DFT results

We ran DFT (PBE) on a substitutional N impurity at the O site in delafossite AuAlO2 (space group #166) (substituted fraction x = 1/14) and found that its unit-cell edge length a is 2.939 Å, its unit-cell edge length c is 18.35 Å, its average of the 4 shortest interatomic distances from the doping site is 1.946 Å and its volume change per atom is -0.280 %.